First-principles data

| Formula | Space group | Method | Remark | Electron effective mass [m_e] |
|---|---|---|---|---|
| Al₃GaAs₃Sb | Pm, No. 6 | rSCAN | doubtful | 0.18 |
| Sc₂TiSiO₇ | Cm, No. 8 | LDA | doubtful | 3.61 |
| cubic aluminum phosphide | - | PW91 | - | 0.33 |
| HfZr₃O₈ | I-42m, No. 121 | GGA-PBE | - | 0.85 |